Crystal & Symmetry & Theory & Result \\
\hline
Ho10Mn13C18 & I-43m & DFT-r2SCAN & stiffness matrix element C$_{11}$ 315 GPa; stiffness matrix element C$_{12}$ 64.3 GPa; stiffness matrix element C$_{44}$ 88.7 GPa \\
Y3IrPd2 & Cmmm & DFT-r2SCAN & stiffness matrix element C$_{11}$ 158 GPa; stiffness matrix element C$_{12}$ 86.9 GPa; stiffness matrix element C$_{13}$ 80.6 GPa; stiffness matrix element C$_{22}$ 159 GPa; stiffness matrix element C$_{23}$ 80.3 GPa; stiffness matrix element C$_{33}$ 160 GPa \\